r2SCAN meta-GGA predicts that Sc4Ag2LiAl in R-3m, No. 166 has a bulk modulus B of 71 GPa.
MACE-MPA-0 (machine-learned potential) gives BaTiSe3 in Pm-3m, No. 221 a bulk modulus B of 51 GPa.
r2SCAN meta-GGA predicts that A-type Y2O3 in P-3m1 has a bulk modulus B of 152 GPa. When Y2O3 (cubic, Ia-3) is measured, the bulk modulus is 150 GPa.
MACE-MPA-0 (machine-learned potential) gives ZrCoGe in P63/mmc, No. 194 a bulk modulus B of 139 GPa.
DFT (PBEsol) gives double perovskite LiLa2TaO6 a bulk modulus B of 103 GPa.
rVV10 gives C6N4 in Pm-3m, No. 221 a bulk modulus B of 364 GPa.
Stillinger-Weber (force field) predicts that Hg7S3Te4 in R3m has a bulk modulus B of 50 GPa.
HSE06 hybrid DFT gives K2InH5 in P4/mmm, No. 123 a bulk modulus B of 17 GPa.